K₃YBi₂S₆ in C2/m
functional: r²SCAN+rVV10
yttrium electric field gradient (Vzz): 1.95 ×10²¹ V/m²
asymmetry parameter of the electric field gradient at Y: 0.08
bismuth electric field gradient (Vzz): -0.74 ×10²¹ V/m²
asymmetry parameter of the electric field gradient at Bi: 0.05
Bi quadrupolar coupling magnitude: 7.58 MHz
highest-frequency Bi NQR line: 1.26 MHz

NiAuGe2 in P-3m1
functional: DFT (r2SCAN)
nickel electric field gradient (Vzz): -1.23 ×10²¹ V/m²
asymmetry parameter of the electric field gradient at Ni: 0.00
Ni quadrupolar coupling magnitude: 4.81 MHz
highest-frequency Ni NQR line: 2.40 MHz
germanium electric field gradient (Vzz): 5.31 ×10²¹ V/m²
asymmetry parameter of the electric field gradient at Ge: 0.00